Computed values

At the r2SCAN+rVV10 level, an M-phase (P21/c) HfO2 (-111) film with 5 layers of metal ions and vacuum on both sides (both in-plane lattice parameters strained by +1.5%, bare faces) (remark: not checked against measurements) shows a longitudinal in-plane stress along the cell's 6.79 Å side in an equally strained bulk crystal (tension taken as positive) of 5.65 GPa, an in-plane σ_bulk perpendicular to the 6.79 Å cell edge at the same strain (σ > 0 in tension) of 6.77 GPa, a bulk shear stress magnitude τ at the same strain (in-plane, along the 6.79 Å cell edge) of 0.75 GPa, a surface stress along the 6.79 Å cell edge (tensile positive) of 4.17 N/m, a surface stress component perpendicular to the 6.79 Å axis (positive in tension) of 2.42 N/m and a magnitude of the surface shear stress along the 6.79 Å cell edge of 0.03 N/m.